compound & symmetry & functional & remark & static dielectric constant \\
\hline
trigonal TiSnGeO6 & P-31c & r²SCAN & - & 21 \\
HgIn2Se4 & I-4 & r2SCAN and r2SCAN+rVV10 & - & 13 \\
Ca6AlN5 & P63/mcm & r²SCAN & - & 14 \\
orthorhombic Dy2Se3 & Pnma & r²SCAN & - & 18 \\
monoclinic Lu2Mo3O12 & C2/c & r²SCAN & - & 12 \\
hexagonal Sr3Ta6Si4O26 & P-62m & r²SCAN & - & 44 \\
Mn2CrSbO6 & P21/c & r2SCAN+U and HSE06 & - & 24 \\
trigonal SrSnTeO6 & P312 & r²SCAN & - & 9 \\
trigonal Sc2O2S & P-3m1 & r²SCAN & - & 18 \\
BiCuS2 & Pnma & r2SCAN and r2SCAN+rVV10 & - & 24 \\
InGaAs2 & I-42d & r2SCAN and r2SCAN+rVV10 & - & 15 \\
tetragonal AgGaO2 & I-42d & r²SCAN & - & 12 \\
SrCa2ZnF8 & P2/m & r²SCAN & - & 11 \\
FeSbO4 & Cmmm & r2SCAN+U and HSE06 & - & 15 \\
monoclinic InSb2S4Cl & C2/m & r2SCAN and r2SCAN+rVV10 & - & 40 \\
trigonal YScTeO6 & P-31c & r²SCAN & - & 14 \\
orthorhombic CuFe2S3 & - & r2SCAN and HSE06 & - & 13 \\
orthorhombic CoC4N2H4Cl2 & Cmmm & r2SCAN+rVV10 and HSE06 & has imaginary modes & 4 \\
monoclinic PrTm3S6 & P21/m & r²SCAN & - & 15 \\
tetragonal CuAl2O4 & I41/amd & r2SCAN and HSE06 & - & 32 \\
monoclinic K2Cu2GeS4 & P2/c & r²SCAN & - & 11 \\
Mg2InVN4 & Pmn21 & r²SCAN & - & 12 \\
Ni2ZrSnO6 & R3 & r2SCAN+U and HSE06 & - & 14 \\
trigonal CoTiTeO6 & P-31c & r2SCAN+U and HSE06 & - & 16 \\